First-principles data

We ran r²SCAN on the Au–In complex (Au_Si–In_Si) in elemental silicon (defect charge of -2) (remark: such values missed their lab check; one k-point can split like atoms by about 0.3 eV; the frozen core may make Si's shifts 10 to 20% too large) and found that its initial-state Si 2p binding-energy shift from the perfect crystal (one atom 2.8 Å from the defect's centre) is -1.06 eV, its initial-state Si 2p binding-energy shift from the perfect crystal (mean over 2 atoms 2.9 Å from the defect's centre) is -1.08 eV, its initial-state Si 2p binding-energy shift from the perfect crystal (mean over 2 atoms 3.2 Å from the defect's centre) is -0.85 eV, its initial-state Si 2p binding-energy shift from the perfect crystal (one atom 3.3 Å from the defect's centre) is -0.88 eV, its initial-state Si 2p binding-energy shift from the perfect crystal (mean over 2 atoms 4.0 Å from the defect's centre) is -0.67 eV and its initial-state Si 2p binding-energy shift from the perfect crystal (mean over 2 atoms 4.2 Å from the defect's centre) is -0.55 eV.